- Ag4CaGa2Mg in #166: DFT-r2SCAN cell volume per atom 19 Å^3/atom